When a (110)-oriented SrTiO3/CaTiO3 perovskite superlattice (1 and 3 cation planes in turn, stress-free, space group Pcc2, pseudocubic axes a ≤ b, single domain at 0 K and fixed strain) is calculated with GGA-PBEsol (remark: the same calculation in r2SCAN+rVV10 missed its lab check; the cell is polar, so this may be a frozen ferroelectric's response; omits the quantum motion that keeps real SrTiO3 non-polar), the smallest principal component of the static permittivity tensor is 44.5, the middle eigenvalue of the static dielectric tensor is 188 and the static relative permittivity εr (maximum principal value) is 192. When perovskite SrTiO3:Na,Ta (2 Na_Sr + 2 Ta_Ti per 8 f.u.) (one quasi-random cell, stress-free, space group Cm, pseudocubic axes a ≤ b ≤ c, single domain at 0 K and fixed strain) is calculated with LDA (remark: the same calculation in r2SCAN+rVV10 missed its lab check; a very soft mode makes the permittivity uncertain along one axis; the cell is polar, so this may be a frozen ferroelectric's response; omits the quantum motion that keeps real SrTiO3 non-polar), the smallest principal component of the static permittivity tensor is 77.1, the middle eigenvalue of the static dielectric tensor is 102 and the static relative permittivity εr (maximum principal value) is 170. When an anatase TiO2/ZrO2 (001) superlattice (5 and 1 cation planes in turn, stress-free, space group C2, the ideal anatase cell's axes a ≤ b, single domain at 0 K and fixed strain) is calculated with r²SCAN+rVV10 with PBEsol's Born charges and ε∞ (remark: this method missed its lab check; functionals disagree on whether it's polar; the cell is polar, so this may be a frozen ferroelectric's response), the smallest principal component of the static permittivity tensor is 23.5, the middle eigenvalue of the static dielectric tensor is 74.8 and the static relative permittivity εr (maximum principal value) is 80.4. When anatase TiO2 co-doped with 1 Bi and 1 Ta on Ti sites per 16 formula units (lowest arrangement found, stress-free, space group P1, the ideal anatase cell's axes a ≤ b, single domain at 0 K and fixed strain) is calculated with GGA-PBEsol (remark: the same calculation in r2SCAN+rVV10 missed its lab check; the cell is polar, so this may be a frozen ferroelectric's response), the smallest principal component of the static permittivity tensor is 26.6, the middle eigenvalue of the static dielectric tensor is 47.8 and the static relative permittivity εr (maximum principal value) is 61.6. When a perovskite cell of 8 SrTiO3 units with 4 of its strontium atoms replaced by barium (one quasi-random cell, (110) film at 0% biaxial strain, space group Cc, pseudocubic axes a ≤ b, single domain at 0 K and fixed strain) is calculated with LDA (remark: the same calculation in r2SCAN+rVV10 missed its lab check; functionals disagree over twofold along one direction; for one orientation of the dopants; the cell is polar, so this may be a frozen ferroelectric's response; omits the quantum motion that keeps real SrTiO3 non-polar), the smallest principal component of the static permittivity tensor is 132, the middle eigenvalue of the static dielectric tensor is 274 and the static relative permittivity εr (maximum principal value) is 279. We ran LDA on perovskite SrHfO3 with 1 Zn for Hf and 2 Nb for Hf in 8 formula units (lowest arrangement found, stress-free, space group P-1, pseudocubic axes a ≤ b ≤ c, single domain at 0 K and fixed strain) (remark: the same calculation in r2SCAN+rVV10 missed its lab check) and found that its smallest principal component of the static permittivity tensor is 32.0, its middle eigenvalue of the static dielectric tensor is 34.6 and its static relative permittivity εr (maximum principal value) is 41.9. We ran LDA on B1 SrO with 1 substitutional Mg on the Sr sublattice per 16-formula-unit supercell (stress-free, space group R3m, pseudocubic axes a ≤ b ≤ c, single domain at 0 K and fixed strain) (remark: the same calculation in r2SCAN+rVV10 missed its lab check) and found that its smallest principal component of the static permittivity tensor is 17.5, its middle eigenvalue of the static dielectric tensor is 17.5 and its static relative permittivity εr (maximum principal value) is 18.6. We ran LDA on perovskite-type BaTiO3 co-doped on the Ti sublattice with 1 Zn and 2 Nb per 8 formula units (lowest arrangement found, stress-free, space group Cm, pseudocubic axes a ≤ b ≤ c, single domain at 0 K and fixed strain) (remark: the same calculation in r2SCAN+rVV10 missed its lab check; the cell is polar, so this may be a frozen ferroelectric's response) and found that its smallest principal component of the static permittivity tensor is 70.4, its middle eigenvalue of the static dielectric tensor is 97.9 and its static relative permittivity εr (maximum principal value) is 102. When PbTiO3 in its perovskite form ((110) film at -2% biaxial strain, space group Pm, pseudocubic axes a ≤ b, single domain at 0 K and fixed strain) is calculated with r²SCAN+rVV10 with PBEsol's Born charges and ε∞ (remark: this method missed its lab check; the cell is polar, so this may be a frozen ferroelectric's response), the smallest principal component of the static permittivity tensor is 32.9, the middle eigenvalue of the static dielectric tensor is 156 and the static relative permittivity εr (maximum principal value) is 229. When perovskite CaTiO3:Bi,Sc (2 Bi_Ca + 2 Sc_Ti per 8 f.u.) (one quasi-random cell, stress-free, space group P1, pseudocubic axes a ≤ b ≤ c, single domain at 0 K and fixed strain) is calculated with r²SCAN+rVV10 with PBEsol's Born charges and ε∞ (remark: this method missed its lab check; the perovskite cell's tilts and polarity may come from its cation order; the cell is polar, so this may be a frozen ferroelectric's response; r2SCAN+rVV10 overestimates undoped CaTiO3's permittivity), the smallest principal component of the static permittivity tensor is 62.3, the middle eigenvalue of the static dielectric tensor is 81.9 and the static relative permittivity εr (maximum principal value) is 102. When a perovskite cell of 8 BaZrO3 units with 1 of its zirconium atoms replaced by carbon (stress-free, space group Cm, pseudocubic axes a ≤ b ≤ c, single domain at 0 K and fixed strain) is calculated with GGA-PBEsol (remark: the same calculation in r2SCAN+rVV10 missed its lab check; the cell is polar, so this may be a frozen ferroelectric's response), the smallest principal component of the static permittivity tensor is 37.9, the middle eigenvalue of the static dielectric tensor is 42.9 and the static relative permittivity εr (maximum principal value) is 44.4. We ran GGA-PBEsol on a (110) superlattice of perovskite CaTiO3 and CaZrO3 (1 and 1 cation planes in turn, stress-free, space group P21/c, pseudocubic axes a ≤ b, single domain at 0 K and fixed strain) (remark: the same calculation in r2SCAN+rVV10 missed its lab check; r2SCAN+rVV10 overestimates undoped CaTiO3's permittivity) and found that its smallest principal component of the static permittivity tensor is 27.9, its middle eigenvalue of the static dielectric tensor is 38.6 and its static relative permittivity εr (maximum principal value) is 41.3. We ran GGA-PBEsol on a rutile (101) TiO2/ZrO2 SL (1 and 3 cation planes in turn, stress-free, space group Pc, the ideal rutile cell's axes, single domain at 0 K and fixed strain) (remark: the same calculation in r2SCAN+rVV10 missed its lab check; the cell is polar, so this may be a frozen ferroelectric's response; undoped rutile TiO2 comes out much too soft) and found that its smallest principal component of the static permittivity tensor is 34.4, its middle eigenvalue of the static dielectric tensor is 41.9 and its static relative permittivity εr (maximum principal value) is 45.9. When perovskite SrTiO3:Ca,Hf (6 Ca_Sr + 6 Hf_Ti per 8 f.u.) (one quasi-random cell, stress-free, space group P1, pseudocubic axes a ≤ b ≤ c, single domain at 0 K and fixed strain) is calculated with r²SCAN+rVV10 with PBEsol's Born charges and ε∞ (remark: this method missed its lab check; the perovskite cell's tilts and polarity may come from its cation order; the cell is polar, so this may be a frozen ferroelectric's response; omits the quantum motion that keeps real SrTiO3 non-polar), the smallest principal component of the static permittivity tensor is 26.0, the middle eigenvalue of the static dielectric tensor is 35.2 and the static relative permittivity εr (maximum principal value) is 46.9. We ran LDA on perovskite KTaO3 ((110) film at +2% biaxial strain, space group Cmm2, pseudocubic axes a ≤ b, single domain at 0 K and fixed strain) (remark: the same calculation in r2SCAN+rVV10 missed its lab check; the cell is polar, so this may be a frozen ferroelectric's response; the soft mode is very sensitive to the pseudopotentials) and found that its smallest principal component of the static permittivity tensor is 47.9, its middle eigenvalue of the static dielectric tensor is 111 and its static relative permittivity εr (maximum principal value) is 147. We ran LDA on B1 SrO with 1 substitutional Be on the Sr sublattice per 16-formula-unit supercell (stress-free, space group R3m, pseudocubic axes a ≤ b ≤ c, single domain at 0 K and fixed strain) (remark: the same calculation in r2SCAN+rVV10 missed its lab check) and found that its smallest principal component of the static permittivity tensor is 16.0, its middle eigenvalue of the static dielectric tensor is 16.7 and its static relative permittivity εr (maximum principal value) is 16.7. We ran LDA on perovskite-type CaTiO3 co-doped on the Ca sublattice with 1 Bi and 1 Li per 8 formula units (lowest arrangement found, stress-free, space group Pm, pseudocubic axes a ≤ b ≤ c, single domain at 0 K and fixed strain) (remark: the same calculation in r2SCAN+rVV10 missed its lab check; the perovskite cell's tilts and polarity may come from its cation order; the cell is polar, so this may be a frozen ferroelectric's response; r2SCAN+rVV10 overestimates undoped CaTiO3's permittivity) and found that its smallest principal component of the static permittivity tensor is 56.3, its middle eigenvalue of the static dielectric tensor is 122 and its static relative permittivity εr (maximum principal value) is 132. When a rutile (101) TiO2/SnO2 SL (3 and 1 cation planes in turn, stress-free, space group Pc, the ideal rutile cell's axes, single domain at 0 K and fixed strain) is calculated with r²SCAN+rVV10 with PBEsol's Born charges and ε∞ (remark: this method missed its lab check; the rutile cell can't hold a distortion that may lower it; a very soft mode makes the permittivity uncertain normal to the layers; functionals disagree on whether it's polar; undoped rutile TiO2 comes out much too soft), the smallest principal component of the static permittivity tensor is 41.5, the middle eigenvalue of the static dielectric tensor is 100 and the static relative permittivity εr (maximum principal value) is 650. When a coherent, periodic multilayer of rock-salt-type MgO and ZnO with layers parallel to (111) (3 and 1 cation planes in turn, stress-free, space group R-3m, pseudocubic axes a ≤ b ≤ c, single domain at 0 K and fixed strain) is calculated with r²SCAN+rVV10 with PBEsol's Born charges and ε∞ (remark: not checked against measurements; r2SCAN+rVV10 misses the rise in permittivity seen in real (Be,Mg)O films), the smallest principal component of the static permittivity tensor is 11.1, the middle eigenvalue of the static dielectric tensor is 12.4 and the static relative permittivity εr (maximum principal value) is 12.4. We ran r²SCAN+rVV10 with PBEsol's Born charges and ε∞ on perovskite SrHfO3:In,F (1 In_Hf + 1 F_O per 8 f.u.) (lowest arrangement found, stress-free, space group P1, pseudocubic axes a ≤ b ≤ c, single domain at 0 K and fixed strain) (remark: this method missed its lab check) and found that its smallest principal component of the static permittivity tensor is 21.9, its middle eigenvalue of the static dielectric tensor is 25.4 and its static relative permittivity εr (maximum principal value) is 26.5. When a perovskite CaTiO3 supercell of 8 formula units with 2 Ca replaced by Bi and another 1 Ca removed (lowest arrangement found, stress-free, space group Pm, pseudocubic axes a ≤ b ≤ c, single domain at 0 K and fixed strain) is calculated with r²SCAN+rVV10 with PBEsol's Born charges and ε∞ (remark: this method missed its lab check; the perovskite cell's tilts and polarity may come from its cation order; the cell is polar, so this may be a frozen ferroelectric's response; r2SCAN+rVV10 overestimates undoped CaTiO3's permittivity), the smallest principal component of the static permittivity tensor is 112, the middle eigenvalue of the static dielectric tensor is 202 and the static relative permittivity εr (maximum principal value) is 202. We ran r²SCAN+rVV10 with PBEsol's Born charges and ε∞ on GdScO3 in its perovskite form ((110) film at -2% biaxial strain, space group Pnma, pseudocubic axes a ≤ b, single domain at 0 K and fixed strain) (remark: not checked against measurements) and found that its smallest principal component of the static permittivity tensor is 21.8, its middle eigenvalue of the static dielectric tensor is 25.4 and its static relative permittivity εr (maximum principal value) is 25.9. We ran LDA on a (111) superlattice of perovskite BaTiO3 and CaTiO3 (1 and 1 cation planes in turn, stress-free, space group R3, pseudocubic axes a ≤ b ≤ c, single domain at 0 K and fixed strain) (remark: the same calculation in r2SCAN+rVV10 missed its lab check; the cell is polar, so this may be a frozen ferroelectric's response) and found that its smallest principal component of the static permittivity tensor is 42.9, its middle eigenvalue of the static dielectric tensor is 65.1 and its static relative permittivity εr (maximum principal value) is 65.1. When a perovskite cell of 8 KTaO3 units with 2 of its tantalum atoms replaced by niobium (one quasi-random cell, stress-free, space group P4mm, pseudocubic axes a ≤ b ≤ c, single domain at 0 K and fixed strain) is calculated with LDA (remark: the same calculation in r2SCAN+rVV10 missed its lab check; a very soft mode makes the permittivity uncertain along one axis; functionals disagree over twofold along one direction; functionals disagree on how polar it is; the cell is polar, so this may be a frozen ferroelectric's response; the soft mode is very sensitive to the pseudopotentials), the smallest principal component of the static permittivity tensor is 144, the middle eigenvalue of the static dielectric tensor is 700 and the static relative permittivity εr (maximum principal value) is 700.